Computed values

Q: What does r2SCAN give for polar orthorhombic (Pca21) ZrO2 with Si on 6.25% of the cation sites ((111) film at -1% biaxial strain, one quasi-random Zr30Si2O64 cell, uniform polarization reversal with oxygen crossing the cation planes, through Pbcm) (remark: the same calculation in r2SCAN+rVV10 missed its lab check; real films switch at far lower fields)?
A: The E$_{c}$,int from the path's maximum slope, forward direction is 30.3 MV/cm and the E$_{c}$,int from the path's maximum slope, backward direction is 18.4 MV/cm.

Task: estimate the LDA result for wurtzite Al0.83Sc0.17N with Lu on 16.7% of the cation sites (stress-free, one quasi-random Al32Sc8Lu8N48 cell, uniform polarization reversal through the layered hexagonal structure) (remark: the same calculation in r2SCAN+rVV10 missed its lab check; real films switch at far lower fields).
Answer: E$_{c}$,int from the path's maximum slope, forward direction 12.3 MV/cm and E$_{c}$,int from the path's maximum slope, backward direction 13.6 MV/cm

Task: estimate the r²SCAN+rVV10 result for polar orthorhombic (Pca21) Hf0.5Zr0.5O2 with Sc on 6.25% of the cation sites and F on 3.12% of the anion sites (stress-free, one quasi-random Hf15Zr15Sc2O62F2 cell, uniform polarization reversal through the tetragonal structure) (remark: this method missed its lab check; real films switch at far lower fields).
Answer: E$_{c}$,int from the path's maximum slope, forward direction 15.2 MV/cm and E$_{c}$,int from the path's maximum slope, backward direction 14.0 MV/cm

Task: estimate the r²SCAN+rVV10 result for polar orthorhombic (Pca21) Hf0.5Zr0.5O2 with Sn on 12.5% of the cation sites (stress-free, one quasi-random Hf14Zr14Sn4O64 cell, uniform polarization reversal with the polar and spacer layers swapping roles) (remark: this method missed its lab check; real films switch at far lower fields).
Answer: E$_{c}$,int from the path's maximum slope, forward direction 10.3 MV/cm and E$_{c}$,int from the path's maximum slope, backward direction 10.2 MV/cm

Task: estimate the LDA result for Ge-doped polar orthorhombic Hf$_{0.5}$Zr$_{0.5}$O$_{2}$ (Pca2₁) with Ge on 6.25% of cation sites ((111)-oriented film at +1% epitaxial strain, biaxial, one Hf$_{15}$Zr$_{15}$Ge$_{2}$O$_{64}$ special quasirandom structure, uniform switching through the Pbcm phase, oxygen ions passing through the cation planes) (remark: the same calculation in r2SCAN+rVV10 missed its lab check; real films switch at far lower fields).
Answer: E$_{c}$,int from the path's maximum slope, forward direction 17.3 MV/cm and E$_{c}$,int from the path's maximum slope, backward direction 20.0 MV/cm

Q: What does r²SCAN+rVV10 give for C-doped polar orthorhombic Hf$_{0.5}$Zr$_{0.5}$O$_{2}$ (Pca2₁) with C on 3.12% of cation sites (zero stress, one Zr$_{16}$Hf$_{15}$CO$_{64}$ SQS supercell, coherent switching, oxygen moving across the cation planes, Pbcm pathway) (remark: this method missed its lab check; real films switch at far lower fields)?
A: The E$_{c}$,int from the path's maximum slope, forward direction is 21.5 MV/cm and the E$_{c}$,int from the path's maximum slope, backward direction is 32.6 MV/cm.

Q: What does PBEsol give for HfO$_{2}$:Gd (Pca2₁, 12.5% cation-site substitution, 3.12% of O sites vacant for charge balance) (zero stress, one Hf$_{28}$Gd$_{4}$O$_{62}$ SQS supercell, coherent switching, oxygen moving across the cation planes, Pbcm pathway) (remark: the same calculation in r2SCAN+rVV10 missed its lab check; real films switch at far lower fields)?
A: The E$_{c}$,int from the path's maximum slope, forward direction is 22.5 MV/cm and the E$_{c}$,int from the path's maximum slope, backward direction is 29.2 MV/cm.

Q: What does LDA give for wurtzite GaN with 33.3% In on the cation sublattice ((0001) epitaxial film, biaxial strain of +1%, alloy modelled by one Ga$_{32}$In$_{16}$N$_{48}$ SQS, spatially uniform P reversal passing through hexagonal BN-like layers) (remark: the same calculation in r2SCAN+rVV10 missed its lab check; real films switch at far lower fields)?
A: The E$_{c}$,int from the path's maximum slope, forward direction is 37.9 MV/cm and the E$_{c}$,int from the path's maximum slope, backward direction is 38.7 MV/cm.

Q: What does r²SCAN+rVV10 give for HfO$_{2}$:Sr (Pca2₁, 3.12% cation-site substitution, 1.56% of O sites vacant for charge balance) (ε = +2% (biaxial), (111) film, Hf$_{31}$SrO$_{63}$ SQS supercell, uniform P reversal along the tetragonal-mediated path) (remark: this method missed its lab check; the tetragonal structure is no minimum here, so the path may pass by others; real films switch at far lower fields)?
A: The E$_{c}$,int from the path's maximum slope, forward direction is 12.4 MV/cm and the E$_{c}$,int from the path's maximum slope, backward direction is 8.7 MV/cm.

Task: estimate the r²SCAN+rVV10 result for polar orthorhombic (Pca21) ZrO2 with Ge on 6.25% of the cation sites ((111) film at -2% biaxial strain, one quasi-random Zr30Ge2O64 cell, uniform polarization reversal with oxygen crossing the cation planes, through Pbcm) (remark: this method missed its lab check; real films switch at far lower fields).
Answer: E$_{c}$,int from the path's maximum slope, forward direction 15.3 MV/cm and E$_{c}$,int from the path's maximum slope, backward direction 15.7 MV/cm

Q: What does LDA give for ZrO$_{2}$:Ca (Pca2₁, 3.12% cation-site substitution, 1.56% of O sites vacant for charge balance) ((001)-oriented film at -2% epitaxial strain, biaxial, one Zr$_{31}$CaO$_{63}$ special quasirandom structure, uniform switching through the Pbcm phase, oxygen ions passing through the cation planes) (remark: the same calculation in r2SCAN+rVV10 missed its lab check; real films switch at far lower fields)?
A: The E$_{c}$,int from the path's maximum slope, forward direction is 18.1 MV/cm and the E$_{c}$,int from the path's maximum slope, backward direction is 18.9 MV/cm.

Task: estimate the LDA result for Ce-doped polar orthorhombic ZrO$_{2}$ (Pca2₁) with Ce on 12.5% of cation sites (zero external stress, single Zr$_{28}$Ce$_{4}$O$_{64}$ SQS cell, concerted ferroelectric switching via tetragonal geometry) (remark: the same calculation in r2SCAN+rVV10 missed its lab check; real films switch at far lower fields).
Answer: E$_{c}$,int from the path's maximum slope, forward direction 8.4 MV/cm and E$_{c}$,int from the path's maximum slope, backward direction 8.4 MV/cm

Q: What does PBEsol give for Hf$_{0.5}$Zr$_{0.5}$O$_{2}$:Gd (Pca2₁, 6.25% cation-site substitution, 1.56% of O sites vacant for charge balance) ((111)-oriented film at +3% epitaxial strain, biaxial, one Hf$_{15}$Zr$_{15}$Gd$_{2}$O$_{63}$ special quasirandom structure, uniform switching through the Pbcm phase, oxygen ions passing through the cation planes) (remark: the same calculation in r2SCAN+rVV10 missed its lab check; real films switch at far lower fields)?
A: The E$_{c}$,int from the path's maximum slope, forward direction is 19.0 MV/cm and the E$_{c}$,int from the path's maximum slope, backward direction is 17.5 MV/cm.

Task: estimate the r2SCAN result for Hf$_{0.5}$Zr$_{0.5}$O$_{2}$:Gd (Pca2₁, 6.25% cation-site substitution, 1.56% of O sites vacant for charge balance) (stress-free cell, one SQS of composition Hf$_{15}$Zr$_{15}$Gd$_{2}$O$_{63}$, uniform +P to -P reversal, polar ↔ spacer layers) (remark: the same calculation in r2SCAN+rVV10 missed its lab check; real films switch at far lower fields).
Answer: E$_{c}$,int from the path's maximum slope, forward direction 10.7 MV/cm and E$_{c}$,int from the path's maximum slope, backward direction 7.7 MV/cm

Task: estimate the r2SCAN result for Te-doped polar orthorhombic ZrO$_{2}$ (Pca2₁) with Te on 3.12% of cation sites (zero stress, one Zr$_{31}$TeO$_{64}$ SQS supercell, coherent switching, oxygen moving across the cation planes, Pbcm pathway) (remark: the same calculation in r2SCAN+rVV10 missed its lab check; real films switch at far lower fields).
Answer: E$_{c}$,int from the path's maximum slope, forward direction 15.2 MV/cm and E$_{c}$,int from the path's maximum slope, backward direction 16.2 MV/cm

Q: What does r2SCAN give for wurtzite AlN with 33.3% Dy on the cation sublattice (σ = 0, Al$_{32}$Dy$_{16}$N$_{48}$ SQS (one configuration), homogeneous P reversal, wurtzite → h-BN-like → inverted wurtzite) (remark: the same calculation in r2SCAN+rVV10 missed its lab check; real films switch at far lower fields)?
A: The E$_{c}$,int from the path's maximum slope, forward direction is 24.9 MV/cm and the E$_{c}$,int from the path's maximum slope, backward direction is 27.0 MV/cm.

Q: What does r2SCAN give for polar orthorhombic (Pca2_1) Hf$_{0.5}$Zr$_{0.5}$O$_{2}$, Sc on 6.25% of cation sites, compensating O vacancies on 1.56% of O sites, uncompensated O vacancies on 1.56% of O sites (zero external stress, single Hf$_{15}$Zr$_{15}$Sc$_{2}$O$_{62}$ SQS cell, concerted ferroelectric switching via tetragonal geometry) (remark: the same calculation in r2SCAN+rVV10 missed its lab check; real films switch at far lower fields)?
A: The E$_{c}$,int from the path's maximum slope, forward direction is 12.2 MV/cm and the E$_{c}$,int from the path's maximum slope, backward direction is 10.3 MV/cm.

Q: What does LDA give for wurtzite AlN with 50% Ga on the cation sublattice (σ = 0, Al$_{24}$Ga$_{24}$N$_{48}$ SQS (one configuration), homogeneous P reversal, wurtzite → h-BN-like → inverted wurtzite) (remark: the same calculation in r2SCAN+rVV10 missed its lab check; real films switch at far lower fields)?
A: The E$_{c}$,int from the path's maximum slope, forward direction is 40.4 MV/cm and the E$_{c}$,int from the path's maximum slope, backward direction is 40.4 MV/cm.

Q: What does r²SCAN+rVV10 give for polar orthorhombic (Pca21) Hf$_{0.25}$Zr$_{0.75}$O$_{2}$ (zero external stress, single Zr$_{24}$Hf$_{8}$O$_{64}$ SQS cell, concerted ferroelectric switching via tetragonal geometry) (remark: this method missed its lab check; real films switch at far lower fields)?
A: The E$_{c}$,int from the path's maximum slope, forward direction is 12.9 MV/cm and the E$_{c}$,int from the path's maximum slope, backward direction is 12.8 MV/cm.

Q: What does r²SCAN+rVV10 give for wurtzite AlN with 50% Lu on the cation sublattice (σ = 0, Al$_{24}$Lu$_{24}$N$_{48}$ SQS (one configuration), homogeneous P reversal, wurtzite → h-BN-like → inverted wurtzite) (remark: this method missed its lab check; real films switch at far lower fields)?
A: The E$_{c}$,int from the path's maximum slope, forward direction is 12.9 MV/cm and the E$_{c}$,int from the path's maximum slope, backward direction is 11.9 MV/cm.

Task: estimate the r2SCAN result for Ce-doped polar orthorhombic HfO$_{2}$ (Pca2₁) with Ce on 6.25% of cation sites ((001)-oriented film at -3% epitaxial strain, biaxial, one Hf$_{30}$Ce$_{2}$O$_{64}$ special quasirandom structure, uniform switching through the Pbcm phase, oxygen ions passing through the cation planes) (remark: the same calculation in r2SCAN+rVV10 missed its lab check; real films switch at far lower fields).
Answer: E$_{c}$,int from the path's maximum slope, forward direction 19.4 MV/cm and E$_{c}$,int from the path's maximum slope, backward direction 19.3 MV/cm

Task: estimate the r2SCAN result for Sn-doped polar orthorhombic ZrO$_{2}$ (Pca2₁) with Sn on 3.12% of cation sites (stress-free cell, one SQS of composition Zr$_{31}$SnO$_{64}$, uniform +P to -P reversal, polar ↔ spacer layers) (remark: the same calculation in r2SCAN+rVV10 missed its lab check; another path to the same state is lower; real films switch at far lower fields).
Answer: E$_{c}$,int from the path's maximum slope, forward direction 12.1 MV/cm and E$_{c}$,int from the path's maximum slope, backward direction 12.2 MV/cm

Q: What does r²SCAN+rVV10 give for polar orthorhombic (Pca21) ZrO2 with Ti on 6.25% of the cation sites ((001) film at -3% biaxial strain, one quasi-random Zr30Ti2O64 cell, uniform polarization reversal through the tetragonal structure) (remark: this method missed its lab check; real films switch at far lower fields)?
A: The E$_{c}$,int from the path's maximum slope, forward direction is 12.7 MV/cm and the E$_{c}$,int from the path's maximum slope, backward direction is 12.9 MV/cm.

Q: What does LDA give for wurtzite AlN with 4.17% B on the cation sublattice ((0001) epitaxial film, biaxial strain of +2%, alloy modelled by one Al$_{46}$B$_{2}$N$_{48}$ SQS, spatially uniform P reversal passing through hexagonal BN-like layers) (remark: the same calculation in r2SCAN+rVV10 missed its lab check; real films switch at far lower fields)?
A: The E$_{c}$,int from the path's maximum slope, forward direction is 28.1 MV/cm and the E$_{c}$,int from the path's maximum slope, backward direction is 28.1 MV/cm.